{"compound": "NiAuIn4", "space_group": "P4/mmm", "method": "LDA", "volume [Å³ per atom]": 20.3}